DFT results

PET-OMat-S (machine-learned potential) predicts that Cd3SnSe4 (I-42m) (remark: without LO-TO splitting) has a highest phonon wavenumber at q = 0 (without LO–TO splitting) of 162 cm⁻¹.
DFT-r2SCAN gives the (110) surface of Hf2MnRh (P4/mmm) (6.7 Å film) (remark: doubtful) an E_surf of 2.04 J/m².
DFT (LDA) gives W5Sn (Cmmm) a near-Fermi-level density of states (DOS, window half-width ≈ 0.4 eV) of 0.715 states/eV per atom.
DFT-HSE06 gives a neutral vacancy on the magnesium sublattice (site 3 of 3) in SrMg5Y4 (P4/mmm) (40-atom cell) a near-Fermi-level density of states (DOS, window half-width ≈ 0.4 eV) of 0.834 states/eV per atom.
r²SCAN+D3(BJ) gives zirconium on the strontium site in Sr2HfAlO6 (Fm-3m) (1 in 8) a near-Fermi-level density of states (DOS, window half-width ≈ 0.4 eV) of 0.441 states/eV per atom.
r²SCAN+rVV10+SOC gives La4Au3Ag (Pm) a near-Fermi-level density of states (DOS, window half-width ≈ 0.4 eV) of 0.820 states/eV per atom.
DFT-HSE06 predicts that Cs2PtHgBr6 (I4/mmm) has a calculated smallest valence-to-conduction band gap at the same k-point of 2.051 eV.
DFT-r2SCAN predicts that a quaternary Heusler MnRhCoSn(110) slab (4.3 Å film) has a calculated band gap of 0.00 eV.